compound	system	theory	remark	ΔH$_{r}$ at 298 K [eV]
the reaction MoCp2Cl2(g) + 5/3 O2(g) → Mo(s) + 4/3 CpH(g) + 10/3 CO(g) + 2 HCl(g)	-	CCSD(T) with measured sublimation enthalpies	-	-4.02
reaction Co(iPr-dad)2(g) + Al(CH3CH(CH2)CH3)3(g) → CoAl(s) + 3 CH3C(CH2)CH3(g) + 4 CH3CCH(g) + 4 HCN(g) + 15/2 H2(g)	iPr-dad: 1,4-diisopropyl-1,4-diazabutadiene	ωB97M(2) with measured sublimation enthalpies and rev-vdW-DF2's formation energy of the solid	the same calculation in ωB97M-V missed its lab check	14.52
reaction Ni(dmap)2(g) + 2 Al(CH3)3(g) → Ni(s) + 2 Al(dmap)(CH3)2(g) + C2H2(g) + 2 H2(g)	dmap: 1-dimethylamino-2-propoxide	ωB97M-V with measured sublimation enthalpies	this method missed its lab check	-1.52
the reaction Ir(hfac)(CO)2(g) + 1/2 SiH(CH3)3(g) → Ir(s) + 1/2 Si(CH3)3(OC(CF3)(CHC(CF3)(O)))(g) + 1/2 Hhfac(g) + 2 CO(g)	Hhfac: hexafluoroacetylacetone (enol), hfac: hexafluoroacetylacetonate	ωB97M-V with measured sublimation enthalpies	this method missed its lab check	0.08
reaction Pt(acac)2(g) + 19/2 O2(g) → Pt(s) + 6 CO2(g) + 4 CO(g) + 7 H2O(g)	acac: acetylacetonate	CCSD(T) with measured sublimation enthalpies	-	-40.37
reaction Ni(dmap)2(g) + 4 SiH3Cl(g) → NiSi2(s) + Hdmap(g) + CH3N(CH3)CH2C(CH3)O(g) + 2 SiH2Cl2(g) + 4 H2(g)	Hdmap: 1-dimethylamino-2-propanol, dmap: 1-dimethylamino-2-propoxide	CCSD(T) with measured sublimation enthalpies and rev-vdW-DF2's formation energy of the solid	-	-1.09
CoH(PF$_{3}$)$_{4}$(g) + 1/4 HCHO(g) → Co(s) + 4 PF$_{3}$(g) + 1/4 CH$_{4}$(g) + 1/4 H$_{2}$O(g)	-	ωB97M-V with measured sublimation enthalpies	this method missed its lab check	0.23
reaction 2 Ni(CH2CHCH2)Cp(g) + 17/2 [AlH(CH3)2]2(g) → Ni2Al3(s) + 2 Al(CH2CHCH2)(CH3)2(g) + 2 AlCp(g) + 10 Al(CH3)3(g) + 17/2 H2(g)	-	CCSD(T) with measured sublimation enthalpies and rev-vdW-DF2's formation energy of the solid	-	3.63
the reaction TiCpCl3(g) + 3 SiH4(g) → TiSi2(s) + CpH(g) + SiCl2(g) + 5 H2(g) + HCl(g)	-	CCSD(T) with measured sublimation enthalpies and rev-vdW-DF2's formation energy of the solid	-	2.30
reaction Mo((CH3)3CN)2(N(CH3)2)2(g) + 2 SiH3N(CH3)2(g) → MoSi2(s) + 2 CH3C(CH2)CH3(g) + 4 CH3NCH2(g) + 6 H2(g) + N2(g)	-	ωB97M-V with measured sublimation enthalpies and rev-vdW-DF2's formation energy of the solid	this method missed its lab check	2.80
reaction RhF6(g) + 7 AlI3(g) → RhAl(s) + 6 AlFI2(g) + 9/2 I2(g)	-	CCSD(T) with measured sublimation enthalpies and rev-vdW-DF2's formation energy of the solid	-	-11.13
the reaction RhCp(CO)2(g) + 25/2 O3(g) → Rh(s) + 5 CO2(g) + 2 CO(g) + 25/2 O2(g) + 5/2 H2O(g)	-	CCSD(T) with measured sublimation enthalpies	-	-46.70